With RPBE//r2SCAN+rVV10, we obtain for the reaction GaCl(g) → GaCl* (adsorption of a growth species) on H-terminated AlN(0001)-(2×2) with N adatoms (lateral cell area of 1.00 nm²) (remark: not checked against measurements; a bond of the slab itself opens) a reaction energy for adsorption (negative if exothermic) of -0.45 eV.

With HSE06-D3(BJ) on r2SCAN+rVV10 geometries, we obtain for one HCl molecule on free-standing monolayer h-BN with a triangular nine-atom hole (six B and three N) whose 9 rim atoms each carry one H (remark: r2SCAN+rVV10 missed its lab check on the few such cases measured; the molecule can also react with the sheet) a physical adsorption energy (negative = energetically favorable) of -0.440 eV.